Simulation summary

We ran LAK on r2SCAN geometries on a Zn atom (bonded to 5 O at 1.91 to 2.19 Å) in amorphous In-Ga-Zn-O (In:Ga:Zn = 1:1:4) (pristine, quenched model 6) (remark: such values missed their lab check; a learned potential made the glass; the sign means little, as η is near 1) and found that its nuclear quadrupole coupling constant C_Q of ⁶⁷Zn is 22.6 MHz. We ran LAK on r2SCAN geometries on a Zn atom (bonded to 3 O at 1.88 to 1.98 Å) in amorphous In-Ga-Zn-O (In:Ga:Zn = 4:1:1) (pristine, quenched model 7) (remark: such values missed their lab check; a learned potential made the glass) and found that its nuclear quadrupole coupling constant C_Q of ⁶⁷Zn is 46.9 MHz. When a Zn atom (bonded to 4 O; 3.98 Å from the defect) at an O vacancy holding one H (charge +1; as H on metal; the missing O was bonded to 2 In and 1 Ga; nearest metals In at 2.0 Å, Ga at 2.0 Å, In at 2.1 Å, Ga at 3.2 Å and Zn at 3.6 Å) in amorphous In-Ga-Zn-O (In:Ga:Zn = 2:1:2) is calculated with HSE06 on r2SCAN geometries (remark: such values missed their lab check; a learned potential made the glass; includes a lasting rearrangement of the glass), the nuclear quadrupole coupling constant C_Q of ⁶⁷Zn is 28.7 MHz. We ran LAK on r2SCAN geometries on a Zn atom (bonded to 4 O; 3.86 Å from the defect) at an O vacancy (charge 0; the missing O was bonded to 1 In and 3 Zn; nearest metals Zn at 1.7 Å, Zn at 1.9 Å, Zn at 2.0 Å, In at 2.6 Å and Zn at 3.1 Å) in a-In-Zn-O (cation ratio In:Zn = 1:5) (remark: such values missed their lab check; a learned potential made the glass; it may ionize in a larger cell) and found that its nuclear quadrupole coupling constant C_Q of ⁶⁷Zn is -36.6 MHz. We ran HSE06 on r2SCAN geometries on a Zn atom (neighbours O at 2.00, 2.01 and 2.06 Å; H at 1.64 Å; nearest metal Ga at 2.74 Å; 1.64 Å from the defect) at interstitial H (charge -1; as H on metal; nearest metals Zn at 1.6 Å, Ga at 1.8 Å, Ga at 2.4 Å, Ga at 2.8 Å and Ga at 2.9 Å) in amorphous In-Ga-Zn-O (In:Ga:Zn = 1:4:1) (remark: such values missed their lab check; a learned potential made the glass; usually not the lowest form at this charge; includes a lasting rearrangement of the glass; the sign means little, as η is near 1) and found that its nuclear quadrupole coupling constant C_Q of ⁶⁷Zn is -24.3 MHz and its quadrupolar asymmetry parameter ηQ is 0.96. When a Zn atom (bonded to 4 O; 3.98 Å from the defect) at an O vacancy (charge +2; the missing O was bonded to 3 Ga; nearest metals Ga at 1.9 Å, Ga at 1.9 Å, Ga at 2.1 Å, Ga at 3.2 Å and Zn at 3.5 Å) in a-Ga-Zn-O (cation ratio Ga:Zn = 2:1) is calculated with LAK on r2SCAN geometries (remark: such values missed their lab check; a learned potential made the glass; includes a lasting rearrangement of the glass), the nuclear quadrupole coupling constant C_Q of ⁶⁷Zn is -12.5 MHz. When a Zn atom (bonded to 4 O; to 5 O without the defect; 2.96 Å from the defect) at interstitial H (charge -1; as H on metal; nearest metals Zn at 1.7 Å, Ga at 1.7 Å, Zn at 2.7 Å, Zn at 3.0 Å and Zn at 3.1 Å) in a-Ga-Zn-O (cation ratio Ga:Zn = 1:2) is calculated with HSE06 on r2SCAN geometries (remark: such values missed their lab check; a learned potential made the glass; usually not the lowest form at this charge; the sign means little, as η is near 1), the nuclear quadrupole coupling constant C_Q of ⁶⁷Zn is -8.5 MHz. We ran r2SCAN with semicore states on a Zn atom (bonded to 4 O at 1.94 to 2.02 Å) in amorphous In-Zn oxide (In:Zn = 1:2) (defect-free, quenched sample 3) (remark: such values missed their lab check; a learned potential made the glass) and found that its nuclear quadrupole coupling constant C_Q of ⁶⁷Zn is 16.9 MHz. We ran LAK on r2SCAN geometries on a Zn atom (bonded to 4 O; 2.50 Å from the defect) at interstitial H (charge +1; as a hydroxyl; nearest metals Zn at 2.2 Å, In at 2.5 Å, Zn at 2.5 Å, In at 2.5 Å and In at 2.6 Å) in amorphous In-Ga-Zn-O (In:Ga:Zn = 5:1:6) (remark: such values missed their lab check; a learned potential made the glass) and found that its nuclear quadrupole coupling constant C_Q of ⁶⁷Zn is 18.4 MHz. When a Zn atom (bonded to 4 O; 3.89 Å from the defect) at an O vacancy (charge +2; the missing O was bonded to 1 Ga and 3 Zn; nearest metals Zn at 1.8 Å, Zn at 2.1 Å, Zn at 2.3 Å, Ga at 2.5 Å and Zn at 3.2 Å) in a-Ga-Zn-O (cation ratio Ga:Zn = 1:5) is calculated with HSE06 on r2SCAN geometries (remark: such values missed their lab check; a learned potential made the glass), the nuclear quadrupole coupling constant C_Q of ⁶⁷Zn is -26.5 MHz. When a Zn atom (bonded to 4 O; 3.52 Å from the defect) at an O vacancy holding two H (charge +2; as one H on metal and a hydroxyl; the missing O was bonded to 4 In; nearest metals In at 1.9 Å, In at 2.4 Å, In at 2.5 Å, In at 2.9 Å and Zn at 3.5 Å) in a-In-Zn-O (cation ratio In:Zn = 2:1) is calculated with DFT (r2SCAN) (remark: such values missed their lab check; a learned potential made the glass), the nuclear quadrupole coupling constant C_Q of ⁶⁷Zn is 10.4 MHz and the quadrupolar asymmetry parameter ηQ is 0.66. We ran HSE06 on r2SCAN geometries on a Zn atom (bonded to 5 O; 3.90 Å from the defect) at an O vacancy holding one H (charge +1; as H on metal; the missing O was bonded to 1 In, 1 Ga and 2 Zn; nearest metals Zn at 1.9 Å, Zn at 2.0 Å, Ga at 2.4 Å, In at 2.4 Å and Zn at 2.9 Å) in amorphous In-Ga-Zn-O (In:Ga:Zn = 1:3:6) (remark: such values missed their lab check; a learned potential made the glass) and found that its nuclear quadrupole coupling constant C_Q of ⁶⁷Zn is 17.1 MHz.